First-principles data

MoRu3 [Pmmn], (001) surface, ending in 2 Ru over MoRu by r2SCAN -> outward shift δz of outer Ru atoms with respect to mid-slab -0.10 Å
monoclinic gallium(III) oxide, complex of a substitutional nitrogen impurity at the oxygen site and a substitutional lithium impurity at the gallium site by HSE06 (remark: shallow levels aren't counted) -> most negative stable charge state -3 e
alpha-BaCu2Se2, hydrogen at an interstitial site by r²SCAN with HSE06 band edges -> ε(1+/0) − Ev 0.52 eV, Ec − ε(1+/0) 1.17 eV, ε(0/1-) − Ev 0.86 eV, Ec − ε(0/1-) 0.83 eV
Ag3 Ge3 P6 Sn2 [I-43m, #217], (110) surface, outermost layer Ag2Sn2P2, subsurface 2 Ag, from the bulk band edges by r2SCAN -> valence band maximum below the vacuum level 4.8 eV